Simulation summary

- an extra Mo atom in porous organosilicate glass (SiCOH) with two methyl groups to three Si, charge +2, mean over cells' lowest sites: r2SCAN (remark: this method missed its lab check; the glass is a bond-switching model) distance from Mo to its nearest atom 2.16 Å